[VASP (PBEsol)] 900 °C-grown Ge with 10^19.92/cm³ Ga doping (remark: an upper limit): log10 of the number of compensating elementary charges per cm³ = 12
[VASP (PBEsol with hybrid band edges)] 10^17 cm⁻³ Li-doped Cu2O from growth at 630 °C and anion share 0: log10 of the number of compensating elementary charges per cm³ = 17.49, dopant supersaturation = -0.680 eV